Simulation summary

According to r2SCAN meta-GGA, silver rhodium sulfide (AgRh5S8) (F-43m) has an interband ε2 at 3 eV of 13 and an interband ε2 at 5 eV of 7.0. According to r2SCAN meta-GGA, lanthanum germanide (La3Ge5) (Cmcm) has an interband ε2 at 0.5 eV of 53, an interband ε2 at 0.75 eV of 36, an interband ε2 at 1 eV of 29, an interband ε2 at 1.25 eV of 24, an interband ε2 at 1.5 eV of 22 and an interband ε2 at 2 eV of 17. According to r2SCAN meta-GGA, LaAu3In7 (R-3c) has an interband ε2 at 3 eV of 16 and an interband ε2 at 5 eV of 3.7. According to r2SCAN meta-GGA, intermetallic CaGaAl (P63mc) has an interband ε2 at 0.5 eV of 6.4, an interband ε2 at 0.75 eV of 1.5, an interband ε2 at 1 eV of 1.1, an interband ε2 at 1.25 eV of 12, an interband ε2 at 1.5 eV of 27 and an interband ε2 at 2 eV of 47. According to r2SCAN meta-GGA, intermetallic Ba4AuIn2 (I4/mmm) has an interband ε2 at 3 eV of 5.2 and an interband ε2 at 5 eV of 5.0. At the r2SCAN meta-GGA level, intermetallic Sc3NiRh2Ga3 (P-62m) shows an interband ε2 at 0.5 eV of 85, an interband ε2 at 0.75 eV of 58, an interband ε2 at 1 eV of 38, an interband ε2 at 1.25 eV of 25, an interband ε2 at 1.5 eV of 24 and an interband ε2 at 2 eV of 15. According to r2SCAN meta-GGA, titanium niobium nitride (Ti2NbN) (R-3m) has an interband ε2 at 0.5 eV of 51, an interband ε2 at 0.75 eV of 59, an interband ε2 at 1 eV of 43, an interband ε2 at 1.25 eV of 29, an interband ε2 at 1.5 eV of 21 and an interband ε2 at 2 eV of 20. At the r2SCAN meta-GGA level, BaZn3Al4 (P4/mmm) shows an interband ε2 at 3 eV of 20 and an interband ε2 at 5 eV of 3.4. At the r2SCAN meta-GGA level, intermetallic Ti4Ni5Cu (P4/mmm) shows an interband ε2 at 3 eV of 22 and an interband ε2 at 5 eV of 9.2. According to r2SCAN meta-GGA, intermetallic Sc3Pd4Cu (R-3m) has an interband ε2 at 0.5 eV of 98, an interband ε2 at 0.75 eV of 30, an interband ε2 at 1 eV of 14, an interband ε2 at 1.25 eV of 11, an interband ε2 at 1.5 eV of 8.5 and an interband ε2 at 2 eV of 8.4. According to r2SCAN meta-GGA, intermetallic WRh2Pt2 (C2/m) has an interband ε2 at 0.5 eV of 134, an interband ε2 at 0.75 eV of 84, an interband ε2 at 1 eV of 55, an interband ε2 at 1.25 eV of 41, an interband ε2 at 1.5 eV of 39 and an interband ε2 at 2 eV of 43. According to r2SCAN meta-GGA, yttrium gold aluminum silicide (Y2Au3Al4Si) (P-4m2) has an interband ε2 at 0.5 eV of 65, an interband ε2 at 0.75 eV of 43, an interband ε2 at 1 eV of 29, an interband ε2 at 1.25 eV of 22, an interband ε2 at 1.5 eV of 17 and an interband ε2 at 2 eV of 18. At the r2SCAN+rVV10 level, GaTh4Se3 (Pm-3m) shows an interband ε2 at 0.5 eV of 56, an interband ε2 at 0.75 eV of 56, an interband ε2 at 1 eV of 28, an interband ε2 at 1.25 eV of 18, an interband ε2 at 1.5 eV of 11 and an interband ε2 at 2 eV of 10. According to r2SCAN meta-GGA, LaRuZn3 (P21/m) has an interband ε2 at 0.5 eV of 50, an interband ε2 at 0.75 eV of 32, an interband ε2 at 1 eV of 29, an interband ε2 at 1.25 eV of 28, an interband ε2 at 1.5 eV of 28 and an interband ε2 at 2 eV of 21. At the r2SCAN meta-GGA level, MgIrCuIn (F-43m) shows an interband ε2 at 0.5 eV of 29, an interband ε2 at 0.75 eV of 57, an interband ε2 at 1 eV of 29, an interband ε2 at 1.25 eV of 12, an interband ε2 at 1.5 eV of 8.8 and an interband ε2 at 2 eV of 9.0. At the r2SCAN meta-GGA level, Pd8As2S (C2/m) shows an interband ε2 at 3 eV of 13 and an interband ε2 at 5 eV of 6.2. According to r2SCAN meta-GGA, calcium palladium nitride (CaPdN) (P42/mmc) has an interband ε2 at 3 eV of 5.1 and an interband ε2 at 5 eV of 4.6. At the r2SCAN meta-GGA level, MgHfIrPt (I-4m2) shows an interband ε2 at 0.5 eV of 30, an interband ε2 at 0.75 eV of 37, an interband ε2 at 1 eV of 31, an interband ε2 at 1.25 eV of 29, an interband ε2 at 1.5 eV of 27 and an interband ε2 at 2 eV of 17. According to r2SCAN meta-GGA, Ca3Cu7Ga2 (R-3m) has an interband ε2 at 3 eV of 6.6 and an interband ε2 at 5 eV of 5.3. According to r2SCAN meta-GGA, yttrium iridium palladium silicide (YIrPdSi2) (I-4m2) has an interband ε2 at 3 eV of 8.5 and an interband ε2 at 5 eV of 7.6. At the r2SCAN meta-GGA level, intermetallic TaNb3Mo (P-1) shows an interband ε2 at 3 eV of 21 and an interband ε2 at 5 eV of 21. At the r2SCAN meta-GGA level, intermetallic Ta4NiGa (I422) shows an interband ε2 at 3 eV of 18 and an interband ε2 at 5 eV of 11. At the r2SCAN meta-GGA level, intermetallic La2Zn2InGa (P3m1) shows an interband ε2 at 0.5 eV of 6.5, an interband ε2 at 0.75 eV of 23, an interband ε2 at 1 eV of 43, an interband ε2 at 1.25 eV of 45, an interband ε2 at 1.5 eV of 40 and an interband ε2 at 2 eV of 21. According to r2SCAN meta-GGA, MgZn13 (Fm-3c) has an interband ε2 at 3 eV of 15 and an interband ε2 at 5 eV of 2.3. At the r2SCAN meta-GGA level, intermetallic Fe3ZnAl4 (P4/mmm) shows an interband ε2 at 0.5 eV of 36, an interband ε2 at 0.75 eV of 39, an interband ε2 at 1 eV of 32, an interband ε2 at 1.25 eV of 27, an interband ε2 at 1.5 eV of 26 and an interband ε2 at 2 eV of 24. According to r2SCAN meta-GGA, intermetallic Y2FeZn (P4/mmm) has an interband ε2 at 0.5 eV of 69, an interband ε2 at 0.75 eV of 43, an interband ε2 at 1 eV of 23, an interband ε2 at 1.25 eV of 17, an interband ε2 at 1.5 eV of 12 and an interband ε2 at 2 eV of 9.7. According to r2SCAN+rVV10, InBi (Immm) has an interband ε2 at 0.5 eV of 22, an interband ε2 at 0.75 eV of 28, an interband ε2 at 1 eV of 34, an interband ε2 at 1.25 eV of 39, an interband ε2 at 1.5 eV of 48 and an interband ε2 at 2 eV of 35. At the r2SCAN meta-GGA level, YbCmO4 (R-3m) shows an interband ε2 at 3 eV of 2.2 and an interband ε2 at 5 eV of 2.1. According to r2SCAN meta-GGA, magnesium gallium fluoride (MgGaF6) (Fm-3m) has an interband ε2 at 0.5 eV of 2.6, an interband ε2 at 0.75 eV of 0.57, an interband ε2 at 1 eV of 0.42, an interband ε2 at 1.25 eV of 0.85, an interband ε2 at 1.5 eV of 0.63 and an interband ε2 at 2 eV of 0.04. According to r2SCAN meta-GGA, Cr3Ni (Pm-3n) has an interband ε2 at 0.5 eV of 89, an interband ε2 at 0.75 eV of 54, an interband ε2 at 1 eV of 40, an interband ε2 at 1.25 eV of 32, an interband ε2 at 1.5 eV of 29 and an interband ε2 at 2 eV of 29. According to r2SCAN meta-GGA, intermetallic Ba2CaAu4Ga3 (P-4m2) has an interband ε2 at 3 eV of 6.4 and an interband ε2 at 5 eV of 5.7. According to r2SCAN meta-GGA, intermetallic VFePd4 (Pmmm) has an interband ε2 at 3 eV of 17 and an interband ε2 at 5 eV of 5.5.